Calculated properties

[DFT (r2SCAN)] Pt2Pd7Ca2Sr (space group R-3m): formation energy = -0.58 eV/atom